BiSbGa$_2$Te$_6$, two-dimensional structure, isotropic in-plane strain of +3% by DFT-LDA -> harmonic average of the effective mass of holes over crystal directions 0.549 m_e
copper gallium aluminum oxide (Cu$_2$GaAlO$_4$) (P2/m) by r²SCAN (remark: doubtful) -> harmonic average of the effective mass of holes over crystal directions 1.138 m_e
cesium rubidium yttrium chloride (Cs$_2$RbYCl$_6$) (Fm$\bar{3}$m) by GGA-PBEsol (remark: doubtful) -> harmonic average of the effective mass of holes over crystal directions 2.915 m_e
K2NiF4-type strontium orthostannate (I4/mmm), (100) plane strained biaxially by +2% by r2SCAN+rVV10 -> harmonic average of the effective mass of holes over crystal directions 1.394 m_e
indium aluminum magnesium oxide (InAlMgO$_4$) (R3m) by GGA-PBEsol -> harmonic average of the effective mass of holes over crystal directions 2.551 m_e, isotropic shear modulus μ (Hill approximation) 67.20 GPa, polycrystalline Young's modulus (Hill) 177.8 GPa, stiffness matrix element C11 255.2 GPa, stiffness matrix element C12 132.7 GPa
GaP (gallium phosphide) (R$\bar{3}$m), (10$\bar{1}$0) plane strained biaxially by -1.6% by mBJ -> harmonic average of the effective mass of holes over crystal directions 0.316 m_e; vs measured: unstrained GaP (phase not stated): hole mass 0.6 m_e (4 K)
barium zirconium titanium oxide (Ba$_2$ZrTiO$_6$) (Amm2) by GGA-PBEsol (remark: doubtful) -> harmonic average of the effective mass of holes over crystal directions 1.206 m_e
titanium dioxide(B), [001] axis strained uniaxially by +3.6% by AM05 -> harmonic average of the effective mass of holes over crystal directions 3.123 m_e, E(ε) − E(0) 8.723 meV per atom, uniaxial stress (tension positive) 6.197 GPa; vs measured: unstrained TiO2 (anatase, I41/amd): hole mass 0.8 m_e
silver gold oxide (AgAuO) (Cmme), [100] axis strained uniaxially by +1.6% by GGA-PBEsol -> harmonic average of the effective mass of holes over crystal directions 0.257 m_e, E(ε) − E(0) 0.373 meV per atom, uniaxial stress (tension positive) 0.445 GPa
AlBN$_2$ (P3m1), (0001) plane strained biaxially by +3% by GLLB-SC -> harmonic average of the effective mass of holes over crystal directions 0.779 m_e
Hf3ZrSe8 (P-4m2) by LAK (remark: doubtful) -> harmonic average of the effective mass of holes over crystal directions 0.330 m_e
yttrium indium nitride (Y$_2$InN$_3$) (C2/m) by GGA-PBE -> harmonic average of the effective mass of holes over crystal directions 0.859 m_e, relative energy E$_{rel}$ (reference: Immm ordering) -1.846 meV per atom